compound	case	method	remark	result
180° domain wall on (110) in polar orthorhombic (Pca21) Hf0.75Zr0.25O2	a twin that exchanges a and b, by the operation (b,-a,-c), cations ordered with one Zr in each 12-atom cell	PBEsol	not checked against measurements	change in polarization across the wall, with oxygen staying in its cation tetrahedron 108.8 μC cm⁻²
the reaction N2H4* → 2 NH2* on Ir(111) precovered with 3.1 acac per nm²	1.61 nm² cell, acac: acetylacetonate	RPBE//rev-vdW-DF2	not checked against measurements; the layer rearranges into a higher form than its reference, and a lower one may exist; the layer rearranges into a lower form than its reference; the layer has a lower arrangement that the search missed; the search may have missed a lower arrangement of the layer	energy change of the surface reaction, each species adsorbed on its own -0.05 eV